Simulation summary

4H-SiC(000-1) with one H on each top C atom, after adsorbing 6.1 O per nm², 0.98 nm² surface cell | r2SCAN+rVV10 (remark: a rebuilt layer, which a real surface needn't reach; on the hexagonally stacked one of this polytype's two terraces; this coverage is unstable against its neighbours, or a lower structure was missed; this method missed its lab check on level shifts) | change in vacuum level on surface modification, aligned to the potential in the slab interior 0.20 eV
GaN(10-10):NH2,H (one NH2 per top Ga, one H per top N) with 1.0 NH2 nm⁻² → F, 0.99 nm² surface cell | r2SCAN+rVV10 | change in vacuum level on surface modification, aligned to the potential in the slab interior 0.30 eV
restructured a-SiO2 terminated by free OH after adsorption of 1.4 HCl molecules per nm², 1.45 nm² surface cell | HSE06//r2SCAN+rVV10 (remark: a rebuilt layer, which a real surface needn't reach; one patch of a glass that a learned potential made) | change in vacuum level on surface modification, aligned to the potential in the slab interior -0.06 eV
Ge(111):Cl (1 ML Cl on the top Ge atoms) after adsorption of 21.7 O per nm², 1.25 nm² surface cell | HSE06//r2SCAN+rVV10 (remark: a rebuilt layer, which a real surface needn't reach; r2SCAN+rVV10 missed its lab check on level shifts) | change in vacuum level on surface modification, aligned to the potential in the slab interior -0.40 eV